DFT results

rVV10 gives chalcopyrite ZnSnP2 (space group I-42d) an elastic modulus C33 of 99.1 GPa, an elastic modulus C44 of 49.5 GPa and an elastic modulus C66 of 49.5 GPa.
PBE+D3 gives HfB2O5 (space group P21/c) an elastic modulus C33 of 435 GPa, an elastic modulus C44 of 149 GPa and an elastic modulus C66 of 126 GPa.
BLYP predicts that magnetite (ferroferric oxide) (space group Fd-3m) has an elastic modulus C33 of 218 GPa, an elastic modulus C44 of 65.4 GPa and an elastic modulus C66 of 65.4 GPa. When Fe3O4 (Fd-3m) is measured, the C44 is 98.7 GPa (magnetite, spinel, single crystal, 298 K).
revPBE+D3 gives α-PbAlO(BO3) an elastic modulus C33 of 153 GPa, an elastic modulus C44 of 88.9 GPa and an elastic modulus C66 of 55.6 GPa.
vdW-DF3-opt2 gives NaLiHSiB3O8 (space group P21/c) an elastic modulus C33 of 129 GPa, an elastic modulus C44 of 35.1 GPa and an elastic modulus C66 of 30.4 GPa.
DFT (PBEsol) gives trigonal magnesium bismuthide an elastic modulus C33 of 71.3 GPa, an elastic modulus C44 of 15.5 GPa and an elastic modulus C66 of 14.8 GPa.
SCAN predicts that zinc-blende mercuric selenide has an elastic modulus C33 of 62.0 GPa, an elastic modulus C44 of 21.4 GPa and an elastic modulus C66 of 21.4 GPa. Experimentally, it has a C44 of 22 GPa (cubic).
optB86b-vdW gives cerium hexaboride (space group Pm-3m) an elastic modulus C33 of 486 GPa, an elastic modulus C44 of 76.5 GPa and an elastic modulus C66 of 76.5 GPa. As measured, CeB6 (Pm-3m) has a C44 of 81 GPa (CsCl-type).